Computed values

At the r²SCAN+D3(BJ) level, Mo3SSe5 [Cm] shows a formation energy from the elements of -0.80 eV atom⁻¹. According to MS0, the Mo-Ni-Ga compound MoNi₂Ga [#123] has a formation energy from the elements of -0.19 eV atom⁻¹. At the r²SCAN+D3(BJ) level, nevskite (BiSe) shows a formation energy from the elements of -0.36 eV atom⁻¹. As measured, it has a formation enthalpy of -46.1 kJ/mol (298.15 K). According to DFT-PBEsol, C₂H₈CdI₂N₄O₂ [#14] (remark: doubtful: it includes the strain energy of another functional's geometry) has a formation energy from the elements of -0.61 eV atom⁻¹. At the vdW-DF-C09 level, AgAuAl₂O₄ (silver gold aluminum oxide) [#187] shows a formation energy from the elements of -2.09 eV atom⁻¹. At the revTPSS level, Sr4Zr4O11 [Amm2] (remark: doubtful: it includes the strain energy of another functional's geometry) shows a formation energy from the elements of -3.16 eV atom⁻¹. According to SCAN, Sc₂O (scandium oxide) [#186] (remark: doubtful: it includes the strain energy of another functional's geometry) has a formation energy from the elements of -2.12 eV atom⁻¹. According to MS-B86bl, Cd₃MgSeSTe₂ [#8] has a formation energy from the elements of -0.67 eV atom⁻¹.